| Compound | Space group | Case | Method | Remark | Result |
|---|---|---|---|---|---|
| AlN | - | Mg in an interstitial position, uncharged defects, concentration 1×10^20 cm^-3 | PBEsol (partly with r2SCAN force constants) + T-matrix and Boltzmann transport | the same calculation in r2SCAN missed its lab check | average phonon-defect scattering rate at 2 THz 2.1 ns⁻¹; average phonon-defect scattering rate at 3 THz 16 ns⁻¹; average phonon-defect scattering rate at 4 THz 200 ns⁻¹; average phonon-defect scattering rate at 6 THz 240 ns⁻¹; average phonon-defect scattering rate at 8 THz 240 ns⁻¹; average phonon-defect scattering rate at 12 THz 270 ns⁻¹ |
| diamond cubic Si | Fd-3m | S on Si's site, neutral, 1e20 defects/cm³ | r2SCAN + T-matrix and Boltzmann transport | this method missed its lab check; rough, as its electronic state depends on the k-points; sensitive to a small gap between the defect's levels | average phonon-defect scattering rate at 1 THz 1.4 ns⁻¹; average phonon-defect scattering rate at 1.5 THz 11 ns⁻¹; average phonon-defect scattering rate at 2 THz 71 ns⁻¹; average phonon-defect scattering rate at 3 THz 240 ns⁻¹; average phonon-defect scattering rate at 4 THz 130 ns⁻¹; average phonon-defect scattering rate at 6 THz 120 ns⁻¹ |